Computed values

SrCu2S2 [I4_1/amd] by AMSET (on r2SCAN's bands) → μ_n in the cell 27.7 cm² V⁻¹ s⁻¹, hole mobility (μ_h) of the cell's absorber 7.2 cm² V⁻¹ s⁻¹